Simulation summary

Calculations on a Bi dopant on a Sb site in double perovskite Ba₂ScSbO₆ (site fraction 1/4) with r²SCAN (remark: doubtful) yield a substitution energy of 2.88 eV.

With MACE-MPA-0 (machine-learned potential), we obtain for an Ag dopant on a Pd site in ordered TiPdNiIn₀.₅Al₀.₅ (#115) (site fraction 1/8) a substitution energy of 1.43 eV.

Calculations on a P dopant on an O site (site 4 of 4) in beta-Li₃TaO₄ (site fraction 1/16) with LDA (remark: doubtful: it includes the strain energy of another functional's geometry) yield a substitution energy of 8.29 eV.

Calculations on a Si dopant on a Sb site in Ti₂Ni₉Sb (#123) (site fraction 1/4) with LDA (remark: doubtful: it includes the strain energy of another functional's geometry) yield a substitution energy of -1.53 eV.

With PET-MAD-S 1.6 (machine-learned potential), we obtain for a Se dopant on a Te site in ZrTe (#187) (site fraction 1/18) a substitution energy of -0.76 eV.

With PET-OMAD-S (machine-learned potential), we obtain for Se substituting for Te (3-fold site) in AgTe3I (Pmna) (1 in 24) a substitution energy of -0.06 eV.

With r²SCAN, we obtain for an Ag dopant on a Rh site in Sc₃Rh₂In₃ (#189) (site fraction 1/6) (remark: doubtful) a substitution energy of 1.06 eV.

Calculations on a Gd dopant on a La site in monoclinic LaNbO₄ (site fraction 1/4) with PET-OMat-S (machine-learned potential) (remark: doubtful) yield a substitution energy of 0.29 eV.